{"compound": "Al4BAs4Sb", "space_group": "R3m", "method": "HSE06", "calculated band gap [eV]": 0.0}
{"compound": "Sr2Cu2Ag", "space_group": "Immm", "method": "BEEF-vdW", "density of states within about 0.2 eV of the Fermi level [states/eV per atom]": 0.556}
{"compound": "Hg2BeSSe2", "space_group": "P3m1", "method": "PET-MAD-S 1.6 (machine-learned potential)", "lowest optical phonon at the zone centre (negative if imaginary) [cm⁻¹]": 11.48}
{"compound": "MgCaZn3Te5", "space_group": "Imm2", "method": "r²SCAN", "remark": "without LO-TO splitting", "highest zone-center phonon [cm⁻¹]": 290}
{"compound": "Li2CdI4", "space_group": "Cmmm", "method": "PBEsol", "static dielectric constant": 13}
{"compound": "iron disilicide (FeSi2)", "space_group": "P4/mmm", "system": "-0.8% isotropic strain within the (001) plane", "method": "rev-vdW-DF2", "lowest optical phonon at the zone centre (negative if imaginary) [cm⁻¹]": 223.8}
{"compound": "ZrMo5Ge2", "space_group": "P-4m2", "method": "MS-B86bl", "formation energy [eV per atom]": -0.2}
{"compound": "V2Pd5Pt", "space_group": "I4/mmm", "method": "PBEsol", "remark": "not the ground state; without LO-TO splitting", "highest zone-center phonon [cm⁻¹]": 252}